Calculated properties

Calculations on the (10-10) surface of hexagonal Ti3Ir2Ge3 (titanium iridium germanide) [P-62m, hexagonal] (12.2 Å film) with SOGGA yield a theoretical VBM–CBM gap of 0.00 eV.